Computed values

When tetragonal Sr₂Cu₄GeP₃ (P4̄m2) is calculated with r2SCAN, the ρλ along the worst axis is 45.3 ×10⁻¹⁶ Ω m². We ran r2SCAN on orthorhombic Ca₃Ga₂Si₃ (Cmcm) and found that its ρλ along the worst axis is 38.0 ×10⁻¹⁶ Ω m². We ran r2SCAN on La2Pd3PtSn4 (P-4m2) and found that its ρλ along the worst axis is 20.9 ×10⁻¹⁶ Ω m². We ran r2SCAN+rVV10 on monoclinic BiSbAs (Cm) and found that its ρλ along the worst axis is 217 ×10⁻¹⁶ Ω m². We ran r2SCAN on orthorhombic Sc₃Au₄Zn₂ (Amm2) and found that its ρλ along the worst axis is 28.4 ×10⁻¹⁶ Ω m². When orthorhombic CuGa₃ (Immm) is calculated with r2SCAN, the ρλ along the worst axis is 12.3 ×10⁻¹⁶ Ω m². We ran r2SCAN on orthorhombic Sr₃Zn₄Ge₄ (Immm) and found that its ρλ along the worst axis is 181 ×10⁻¹⁶ Ω m². We ran r2SCAN on Ca4Ga3Si (Pmm2) and found that its ρλ along the worst axis is 45.3 ×10⁻¹⁶ Ω m². We ran r2SCAN on rhombohedral Ba₂AgAu₆Ga (R3̄m) and found that its ρλ along the worst axis is 39.9 ×10⁻¹⁶ Ω m². We ran r2SCAN on orthorhombic CrNi₂Pd₆ (Fmmm) and found that its ρλ along the worst axis is 9.66 ×10⁻¹⁶ Ω m² and its transport spin polarization P_t is -10 %. We ran r2SCAN on hexagonal LaFeNi₂ (P6₃/mmc) and found that its ρλ along the worst axis is 66.7 ×10⁻¹⁶ Ω m². When tetragonal Y₂ScAu₂ (P4/mbm) is calculated with r2SCAN, the ρλ along the worst axis is 25.5 ×10⁻¹⁶ Ω m² and the transport spin polarization P_t is -3 %. When tetragonal MgZrPd₂Ag₂In₂ (P4̄m2) is calculated with r2SCAN, the ρλ along the worst axis is 23.5 ×10⁻¹⁶ Ω m². We ran r2SCAN on orthorhombic Ba₆MgAg₅ (Cmmm) and found that its ρλ along the worst axis is 20.6 ×10⁻¹⁶ Ω m². We ran r2SCAN on rhombohedral Ca₃Au₂Ga₇ (R3̄m) and found that its ρλ along the worst axis is 20.9 ×10⁻¹⁶ Ω m². When tetragonal Y₂RuZn₄ (P4/nmm) is calculated with r2SCAN, the ρλ along the worst axis is 63.9 ×10⁻¹⁶ Ω m².